Simulation summary

According to PBEsol, hexagonal sodium phosphide has a calculated band gap of 0.44 eV. According to PET-OMAD-S (machine-learned potential), C₂HfSi (R3m) has a formation energy of 0.00 eV/atom. At the PBEsol level, lithium thiogallate (P3̄m1) (-3% biaxial strain in the (0001) plane) (remark: without LO-TO splitting) shows a highest zone-center phonon of 379 cm-1. At the LDA level, Br₂CdO₂Zr (P4mm) (on the lattice of PbZrO2Br2) (remark: doubtful) shows a hole mass (harmonic mean over directions) of 1.660 m_e. In experiments on ZnTiO3 (R-3), the band gap is 3.1 eV. According to GW (G0W0@PBE), hexagonal zinc metatitanate has a calculated band gap of 4.81 eV. At the PBE0@PBE level, AlBNP (R3m) shows a calculated band gap of 2.13 eV. According to PBE, a 2D form of vanadium diselenide has a lattice constant a of 3.341 Å, a mean distance to the nearest neighbour of 2.506 Å, a height between the outermost atoms of 3.200 Å, a shortest distance from V to its first shell of neighbours of 2.506 Å and a longest distance from V to its first shell of neighbours of 2.506 Å. According to PET-OMAD-S (machine-learned potential), WMoAl10 (P312) (-1% biaxial strain in the (0001) plane) has an energy relative to the unstrained cell of 2.518 meV/atom and a mean in-plane stress, positive in tension of -2.828 GPa. At the CHGNet 0.3.0 (machine-learned potential) level, GeSiO4 (Pmn21) (+4.5% shear strain between [001] and [100]) shows an energy relative to the unstrained cell of 7.660 meV/atom and a shear stress of 6.142 GPa. At the PBEsol level, BeCa₂F₆ (Immm) shows a formation energy of -3.39 eV/atom. According to PBE, In2AlAs3 (P3m1) (remark: without LO-TO splitting) has a highest zone-center phonon of 346 cm-1. According to PBEsol+D3, Na3As-type Rb3As (P63/mmc) (remark: doubtful) has a density of states within about 0.2 eV of the Fermi level of 0.074 states/eV per atom.